DFT results

We ran DFT-r2SCAN on Mg4B6O12(O2) (space group Fmm2) and found that its magnetic moment is 0.0 μB per atom.
We ran DFT-r2SCAN on the (023) surface of Hf2ZrAlN (space group Cmcm) and found that its E_surf is 2.1 J/m².
When HfNb₃Se₂ (space group C2/m, no. 12) is calculated with r2SCAN+rVV10, the crystal density is 8.52 g/cc, the energy relative to competing phases is 13 meV atom⁻¹, the cohesive energy per atom is 6.16 eV atom⁻¹ and the density of states at the Fermi level is 0.34 per eV per atom.
We ran DFT-HSE06 on BaAu2O4 (space group Cmmm) and found that its calculated min. direct gap is 3.53 eV, its calculated SOC-corrected band gap is 3.15 eV, its crystal density is 7.94 g/cc and its energy relative to competing phases is 63 meV atom⁻¹.
When Ti₂Fe₃Si (space group Immm, no. 71) is calculated with DFT-HSE06, the calculated VBM–CBM gap is 0.9 eV.
When ZnBe₃Te₄ (space group P6₃mc, no. 186) is calculated with DFT-r2SCAN, the magnetic moment is 0.0 μB per atom.
When LaHfTaO6 (space group P212121) is calculated with DFT-HSE06, the calculated VBM–CBM gap is 5.7 eV.
We ran DFT-r2SCAN on FeCoSb (space group F-43m) and found that its B0 is 145 GPa.
We ran DFT-r2SCAN on the (011) face of columbite magnesium niobate (remark: perhaps lowered by a distortion) and found that its E_surf is 1.1 J/m².
When Mn2Sc3AlO8 (space group P4332) is calculated with r2SCAN+U, with HSE06's ε∞, the static dielectric constant ε0 is 13.
We ran r2SCAN+rVV10 on the (0001) face of MgPt₃ (space group R3̄m, no. 166) and found that its E_surf is 1.7 J/m².
When NaMoO₃ (space group Cmcm, no. 63) is calculated with SCAN, the cell volume per atom is 12 Å^3/atom.